First-principles data

Sr2SnMnO6 in P4/mmm
functional: PET-OMat-S (machine-learned potential)
remark: not the ground state
Voigt–Reuss–Hill shear modulus: 88.44 GPa
VRH Young's modulus: 217.4 GPa
elastic stiffness coefficient c11: 254.5 GPa
elastic stiffness coefficient c12: 71.44 GPa
elastic stiffness coefficient c13: 69.67 GPa
elastic stiffness coefficient c33: 274.7 GPa

trigonal GaScCu2O4 in P-3m1
functional: PBE+U
Voigt–Reuss–Hill shear modulus: 46.45 GPa
VRH Young's modulus: 125.0 GPa
elastic stiffness coefficient c11: 200.7 GPa
elastic stiffness coefficient c12: 74.09 GPa
elastic stiffness coefficient c13: 84.26 GPa

pyrite-type ruthenium diselenide
functional: PBE+D3(BJ)
Voigt–Reuss–Hill shear modulus: 100.4 GPa
VRH Young's modulus: 247.2 GPa
elastic stiffness coefficient c11: 335.1 GPa
elastic stiffness coefficient c12: 62.15 GPa
elastic stiffness coefficient c44: 81.63 GPa

orthorhombic Ti2ZrN3 in Cmmm
functional: PET-OMat-S (machine-learned potential)
Voigt–Reuss–Hill shear modulus: 138.0 GPa
VRH Young's modulus: 348.8 GPa
frequency of the highest optical mode at Γ in the computed cell: 622.6 1/cm
ΔE relative to the I4/mmm configuration: 7.931 meV atom⁻¹
Voigt-Reuss-Hill Poisson ratio ν_VRH: 0.264
polycrystalline longitudinal sound velocity: 8.486 km s⁻¹

orthorhombic Ti2SnBa3O9 in Cmm2
functional: SevenNet-0+D3(BJ) (machine-learned potential)
Voigt–Reuss–Hill shear modulus: 83.92 GPa
VRH Young's modulus: 207.1 GPa

L10 CuAu in P4/mmm
functional: EAM (force field)
Voigt–Reuss–Hill shear modulus: 33.53 GPa
VRH Young's modulus: 92.23 GPa
elastic stiffness coefficient c11: 193.2 GPa
elastic stiffness coefficient c12: 93.80 GPa
elastic stiffness coefficient c13: 116.1 GPa
elastic stiffness coefficient c33: 118.5 GPa
experimental value: CuAu (fcc, Fm-3m): Young's modulus = 102.97 GPa (polycrystal)

triclinic InYSiGeO7 in P1
functional: MACE-MPA-0 (machine-learned potential)
Voigt–Reuss–Hill shear modulus: 50.97 GPa
VRH Young's modulus: 134.8 GPa

monoclinic Zn4Se3Te in Cm
functional: Stillinger-Weber (force field)
Voigt–Reuss–Hill shear modulus: 32.65 GPa
VRH Young's modulus: 85.32 GPa

hexagonal ZnCdK2Sb2 in P-6m2
functional: PBEsol
remark: doubtful: the k-mesh, or the interpolation on it, may be too coarse
Voigt–Reuss–Hill shear modulus: 13.40 GPa
VRH Young's modulus: 34.05 GPa
elastic stiffness coefficient c11: 68.16 GPa
elastic stiffness coefficient c12: 39.56 GPa
Voigt-Reuss-Hill Poisson ratio ν_VRH: 0.271
polycrystalline longitudinal sound velocity: 3.156 km s⁻¹

MgZnGe2O6 in R3
functional: rigid-ion Morse (force field)
Voigt–Reuss–Hill shear modulus: 89.64 GPa
VRH Young's modulus: 232.3 GPa
elastic stiffness coefficient c11: 383.4 GPa
elastic stiffness coefficient c12: 147.9 GPa
elastic stiffness coefficient c13: 88.77 GPa
elastic stiffness coefficient c33: 309.0 GPa

tetragonal Sn2GeSiO8 in P-4m2
functional: rigid-ion Morse (force field)
Voigt–Reuss–Hill shear modulus: 21.71 GPa
VRH Young's modulus: 60.54 GPa
elastic stiffness coefficient c11: 133.3 GPa
elastic stiffness coefficient c12: 64.03 GPa
elastic stiffness coefficient c13: 87.72 GPa
elastic stiffness coefficient c33: 110.5 GPa

trigonal Sn6In3CuAu2 in P3m1
functional: PET-OMat-S (machine-learned potential)
Voigt–Reuss–Hill shear modulus: 10.28 GPa
VRH Young's modulus: 28.79 GPa
elastic stiffness coefficient c11: 58.40 GPa
elastic stiffness coefficient c12: 43.41 GPa
elastic stiffness coefficient c13: 41.45 GPa
elastic stiffness coefficient c33: 62.67 GPa

tetragonal rubidium tantalate
functional: LDA
Voigt–Reuss–Hill shear modulus: 122.5 GPa
VRH Young's modulus: 303.1 GPa
relative energy E_rel (reference: Amm2 structure): 0.02 meV atom⁻¹
Voigt-Reuss-Hill Poisson ratio ν_VRH: 0.237
polycrystalline longitudinal sound velocity: 6.583 km s⁻¹

SnGe4C in P21
functional: MACE-MPA-0 (machine-learned potential)
Voigt–Reuss–Hill shear modulus: 24.67 GPa
VRH Young's modulus: 66.11 GPa
Voigt-Reuss-Hill Poisson ratio ν_VRH: 0.340
polycrystalline longitudinal sound velocity: 4.208 km s⁻¹
v_t (polycrystal): 2.073 km s⁻¹
elastic Debye temperature θ_D: 254.0 K

rhombohedral Al2GaInO6 in R3
functional: PBE
Voigt–Reuss–Hill shear modulus: 93.70 GPa
VRH Young's modulus: 242.2 GPa
elastic stiffness coefficient c11: 357.7 GPa
elastic stiffness coefficient c12: 156.1 GPa
elastic stiffness coefficient c13: 104.7 GPa

LiInTe2 in P3m1
functional: PET-MAD-S 1.6 (machine-learned potential)
Voigt–Reuss–Hill shear modulus: 8.99 GPa
VRH Young's modulus: 23.94 GPa
elastic stiffness coefficient c11: 44.46 GPa
elastic stiffness coefficient c12: 20.79 GPa
elastic stiffness coefficient c13: 11.67 GPa
elastic stiffness coefficient c33: 38.37 GPa

NbCoAl10 in R-3
functional: PET-OMat-S (machine-learned potential)
Voigt–Reuss–Hill shear modulus: 54.40 GPa
VRH Young's modulus: 138.3 GPa
elastic stiffness coefficient c11: 158.9 GPa
elastic stiffness coefficient c12: 57.73 GPa
elastic stiffness coefficient c13: 70.59 GPa
elastic stiffness coefficient c33: 199.7 GPa

orthorhombic InGaSb2 in Ima2
functional: PET-OMAD-S (machine-learned potential)
Voigt–Reuss–Hill shear modulus: 22.78 GPa
VRH Young's modulus: 58.14 GPa
frequency of the highest optical mode at Γ in the computed cell: 200.6 1/cm
ΔE relative to the P-4m2 configuration: 3.030 meV atom⁻¹
Voigt-Reuss-Hill Poisson ratio ν_VRH: 0.276
estimated Vickers hardness (empirical correlation): 3.440 GPa

rhombohedral magnesium dibromide (MgBr2) in R-3m
functional: revPBE+D3
Voigt–Reuss–Hill shear modulus: 16.35 GPa
VRH Young's modulus: 40.98 GPa
elastic stiffness coefficient c11: 73.04 GPa
elastic stiffness coefficient c12: 20.69 GPa
elastic stiffness coefficient c13: 11.18 GPa

L10 FeNi in P4/mmm
functional: PET-OMat-S (machine-learned potential)
Voigt–Reuss–Hill shear modulus: 84.89 GPa
VRH Young's modulus: 218.6 GPa
elastic stiffness coefficient c11: 326.0 GPa
elastic stiffness coefficient c12: 28.73 GPa
elastic stiffness coefficient c13: 140.6 GPa
elastic stiffness coefficient c33: 283.0 GPa

Ga3Sn in Cm
functional: MACE-MPA-0 (machine-learned potential)
Voigt–Reuss–Hill shear modulus: 12.22 GPa
VRH Young's modulus: 33.45 GPa

SrBrI in P3m1
functional: LDA
Voigt–Reuss–Hill shear modulus: 7.72 GPa
VRH Young's modulus: 20.20 GPa
elastic stiffness coefficient c11: 33.96 GPa
elastic stiffness coefficient c12: 11.36 GPa
elastic stiffness coefficient c13: 12.58 GPa

trigonal TiSiC2 in P3m1
functional: MACE-MPA-0 (machine-learned potential)
Voigt–Reuss–Hill shear modulus: 75.85 GPa
VRH Young's modulus: 199.6 GPa
elastic stiffness coefficient c11: 312.7 GPa
elastic stiffness coefficient c12: 133.1 GPa
elastic stiffness coefficient c13: 101.1 GPa
elastic stiffness coefficient c33: 328.4 GPa

trigonal ZnCdSSe in P3m1
functional: PBEsol
Voigt–Reuss–Hill shear modulus: 21.41 GPa
VRH Young's modulus: 57.66 GPa
elastic stiffness coefficient c11: 91.20 GPa
elastic stiffness coefficient c12: 49.68 GPa
elastic stiffness coefficient c13: 42.75 GPa